DFT results

Calculations on the initial uptake of bis(2,4-dimethylpentadienyl)ruthenium after the inhibitor acetic acid (100 Pa; a layer with a one-molecule gap in each cell wherever it stays) on bare Ru(0001) versus amorphous Si3N4 with 4.3 NH2 and 4.3 NH per nm² (precursor at 10 Pa) with transition-state theory on optB88-vdW//r²SCAN+rVV10 (no better than guessing on published processes) (remark: r2SCAN+rVV10 missed its lab check on sticking probabilities; first steps on ideal surfaces, not a film's selectivity; one patch of a glass that a learned potential made; the slab has a lower form; this approach missed its lab check on selectivity; uptake on Ru(0001) is rough; uptake on Si3N4 may be too low) yield a log10 of the relative uptake rate on Ru(0001) versus Si₃N₄ at 150 °C of 8.5, a log10 of the relative uptake rate on Ru(0001) versus Si₃N₄ at 250 °C of 6.8 and a log10 of the relative uptake rate on Ru(0001) versus Si₃N₄ at 350 °C of 5.6.